harmonic transition-state theory on optB88-vdW//rev-vdW-DF2 gives the reaction Ru(cymene)(chd)* → Ru(cyclo[C(C(CH3)2)CHCHC(CH3)CHCH])(chd)* + H* on Ru(0001) precovered with 5.0 O per nm² (1.59 nm² cell, chd: 1,3-cyclohexadiene, cymene: p-cymene) (remark: the same calculation in rev-vdW-DF2 missed its lab check on clean surfaces' barriers; may be too fast, as any rise to the separated fragments isn't counted) a log10 k_fwd (s⁻¹) at 200 °C of 5.4, a log10 k_fwd (s⁻¹) at 300 °C of 6.7 and a log10 k_fwd (s⁻¹) at 400 °C of 7.6.

harmonic transition-state theory on r2SCAN+rVV10//rev-vdW-DF2 predicts that the reaction chd* → cyclo[CH2CHCHCHCHCH]* + H* on Al/Ru-terminated RuAl(110) (chd: 1,3-cyclohexadiene) (remark: the same calculation in rev-vdW-DF2 missed its lab check on barriers; the slab's lower magnetic state isn't used) has a log10 k_fwd (s⁻¹) at 200 °C of 13.0, a log10 k_fwd (s⁻¹) at 300 °C of 13.1, a log10 k_fwd (s⁻¹) at 400 °C of 13.1, a log10 of the reverse rate coefficient in s⁻¹ per surface site at 300 °C, for unit coverages of the reacting species of 6.5 and a log10 of the fraction of gas-phase collisions with the surface that lead to reaction at 300 °C of 0.0.

harmonic transition-state theory on r2SCAN+rVV10//rev-vdW-DF2 predicts that the reaction CHCCO* → CHC* + CO* on Rh(100) (remark: the same calculation in rev-vdW-DF2 missed its lab check on barriers) has a log10 k_fwd (s⁻¹) at 200 °C of 9.5, a log10 k_fwd (s⁻¹) at 300 °C of 10.2, a log10 k_fwd (s⁻¹) at 400 °C of 10.7 and a log10 of the reverse rate coefficient in s⁻¹ per surface site at 300 °C, for unit coverages of the reacting species of -0.6.

harmonic transition-state theory on rev-vdW-DF2 gives the dissociation of Ir(acac)3* into Ir(acac)2* and acac* on Ir(111) with 11.2 preadsorbed Al atoms per nm² (1.61 nm² cell, acac: acetylacetonate) (remark: this method missed its lab check on clean surfaces' barriers; the surface itself rearranges; the layer rearranges into a higher form than its reference, and a lower one may exist; the search may have missed a lower arrangement of the layer; DFT didn't follow the whole path; may be too fast, as any rise to the separated fragments isn't counted) a log10 k_fwd (s⁻¹) at 200 °C of 8.9, a log10 k_fwd (s⁻¹) at 300 °C of 9.7, a log10 k_fwd (s⁻¹) at 400 °C of 10.2 and a log10 of the fraction of gas-phase collisions with the surface that lead to reaction at 300 °C of 0.0.